First-principles data

We ran PBEsol on YPbPS (space group P4/mmm) and found that its elastic stiffness c33 is 171.6 GPa and its elastic stiffness c44 is 24.45 GPa.